DFT results

We ran r2SCAN+rVV10 on amorphous (SnO$_{2}$)$_{0.75}$(In$_{2}$O$_{3}$)$_{0.25}$ (remark: a learned potential made the glass) and found that its mass density ρ$_{m}$ is 6.664 g/cc, its modulus of elasticity is 118.088 GPa, its mean cation coordination number is 5.805, its mean bond length is 2.104 Å and its energy of formation ΔE$_{f}$ is -1.763 eV/atom.

We ran r2SCAN on Ga$_{75}$Fe$_{18.8}$Co$_{6.2}$ glass (remark: a learned potential made the glass) and found that its dens. is 7.08 g/cc.

When amorphous 81.5SiO$_{2}$·8.7Al$_{2}$O$_{3}$·9.8GeO$_{2}$ is calculated with r2SCAN+rVV10 (remark: a learned potential made the glass), the mass density ρ$_{m}$ is 2.440 g/cc, the modulus of elasticity is 67.424 GPa, the mean cation coordination number is 4.010, the mean bond length is 1.652 Å and the energy of formation ΔE$_{f}$ is -2.857 eV/atom.

We ran r2SCAN+rVV10 on amorphous (SiO$_{2}$)$_{0.833}$(ZnO)$_{0.125}$(P$_{2}$O$_{5}$)$_{0.042}$ (remark: a learned potential made the glass; the cells have voids) and found that its dens. is 2.42 g/cc.